Simulation summary

Within transition-state theory on r2SCAN+rVV10, the reaction MoO2Cl2 → MoO2Cl* + Cl* at a full inhibitor layer of butanoic acid (bound by nPrCOOH → C4H7O* + O* + ½ H2; 3.9 per nm²), less one molecule per cell, on bare Mo(110) slab (1.54 nm² cell, gas at 10 Pa) (remark: not checked against measurements; with estimated vibrations) is found to have a log10 of the forward rate per site in s⁻¹, ignoring the reverse reaction (400 °C) of 4.2.
The reaction MoO2Br2 → MoO2Br* + Br* on bare Co(0001) (0.84 nm² cell, gas at 10 Pa) was studied in transition-state theory on optB88-vdW//r2SCAN+rVV10 (remark: r2SCAN+rVV10 missed its lab check on sticking probabilities; the adsorbed molecule has a nearly broken bond), where its log10 of the forward rate per site in s⁻¹, ignoring the reverse reaction (250 °C) equals 4.1.
Within transition-state theory on optB88-vdW//r2SCAN+rVV10, the reaction BuPO3H2 → O2P(OH)Bu* + H* (by O-H scission, with the H going to the surface's N; BuPO3H2 = butylphosphonic acid) on clean (100)-oriented TiN surface (1.16 nm² cell, gas at 10 Pa) (remark: r2SCAN+rVV10 missed its lab check on sticking probabilities; no saddle was found; the adsorbed molecule has all but reacted) is found to have a log10 of the forward rate per site in s⁻¹, ignoring the reverse reaction (250 °C) of 4.3.
The reaction PhPO3H2 → PC6H6O3* + H* (PhPO3H2 = phenylphosphonic acid) on amorphous Al2O3 with 7.2×10¹⁴ OH/cm² (1.11 nm² cell, gas at 10 Pa) was studied in transition-state theory on r2SCAN+rVV10 (remark: this method missed its lab check on sticking probabilities; includes a surface proton's move; no saddle was found; one patch of a glass that a learned potential made; the slab has a lower form), where its log10 of the forward rate per site in s⁻¹, ignoring the reverse reaction (250 °C) equals 4.3.
The reaction [C5H4N]* + HfI4 → I* + [C5H4N]HfI3* at a full inhibitor layer of pyridine (bound by pyridine → C5H4N* + ½ H2; 4.7 per nm²), less one molecule per cell, on bare Cu(111) (1.48 nm² cell, gas at 10 Pa) was studied in transition-state theory on r2SCAN+rVV10 (remark: not checked against measurements; a higher saddle may lie on the way; with estimated vibrations), where its log10 of the forward rate per site in s⁻¹, ignoring the reverse reaction (250 °C) equals 3.9.
Within transition-state theory on rev-vdW-DF2//r2SCAN+rVV10, the reaction HfCp2Cl2 → Hf(C5H5)2Cl* + Cl* (HfCp2Cl2 = dichlorobis(cyclopentadienyl)hafnium) at a full inhibitor layer of (dimethylamino)trimethylsilane (bound by SiMe3(NMe2) → SiC5H14N* + ½ H2; 2.0 per nm²), less one molecule per cell, on bare W(110) (1.48 nm² cell, gas at 10 Pa) (remark: not checked against measurements; with estimated vibrations) is found to have a log10 of the forward rate per site in s⁻¹, ignoring the reverse reaction (250 °C) of 4.1.
Within transition-state theory on optB88-vdW//r2SCAN+rVV10, the reaction O-H* + IiPr → O* and (IiPr·H)* (IiPr = 1,3-diisopropylimidazol-2-ylidene) on amorphous SiO2 with 4.1×10¹⁴ OH/cm² (1.45 nm² cell, gas at 10 Pa) (remark: r2SCAN+rVV10 missed its lab check on sticking probabilities; no saddle was found; one patch of a glass that a learned potential made; the reference surface relaxed to a lower form; the slab has a lower form) is found to have a log10 of the forward rate per site in s⁻¹, ignoring the reverse reaction (250 °C) of 4.3.
Within transition-state theory on optB88-vdW//r2SCAN+rVV10, the reaction pyridine → C5H5N(H)* (in which the surface's O-H bond parts, with what it took from the surface in brackets) on amorphous WO3, OH coverage 4.1 nm⁻² (native WOx model) (1.46 nm² cell, gas at 10 Pa) (remark: r2SCAN+rVV10 missed its lab check on sticking probabilities; no saddle was found; one patch of a glass that a learned potential made) is found to have a log10 of the forward rate per site in s⁻¹, ignoring the reverse reaction (250 °C) of 4.4.